* cadmium sulfate [P3₁21, no. 152]: r2SCAN ΔE_f -1.50 eV atom⁻¹; vs experiment: CdSO4 (Pmn21): formation enthalpy -935 kJ/mol (298 K)
* Ag₃Ba₂O₄Br₂ [I4/mmm, no. 139]: r2SCAN largest local moment 0.40 μB, saturation magnetization 0.00 T, magnitude of the spin polarization at the Fermi level 0.0 %, energy gain of the FM state over the most stable alternative spin configuration -32 meV per magnetic atom